WC run on InAlSb2 in Amm2, +4.5% shear strain between [100] and [010] finished: density of states within about 0.2 eV of the Fermi level = 0.456 states/eV per atom
GFN1-xTB (tight binding) run on Chevrel-phase LiMo6Se8 in R-3, -1.5% biaxial strain in the (0001) plane finished: density of states within about 0.4 eV of the Fermi level = 0.730 states/eV per atom, energy relative to the unstrained cell = 1.631 meV/atom, mean in-plane stress, positive in tension = -1.298 GPa
HSE06@PBE run on rhombohedral GeTe, +1.6% biaxial strain in the (0001) plane finished: theoretical band gap = 0.7 eV; vs expt.: unstrained GeTe (R3m): optical gap = 0.8 eV (crystalline, approximate absorption edge, probably Burstein-shifted above the true gap)
SevenNet-0 (machine-learned potential) run on dhcp Al finished: shear modulus (Hill average) = 22.65 GPa, Young's modulus (Hill average) = 62.03 GPa, elastic constant C11 = 113.0 GPa, elastic constant C12 = 64.87 GPa, elastic constant C13 = 63.62 GPa, elastic constant C33 = 102.4 GPa; vs expt.: Al (fcc, Fm-3m): shear modulus = 25 GPa (298 K), Young's modulus = 68.9 GPa (298 K)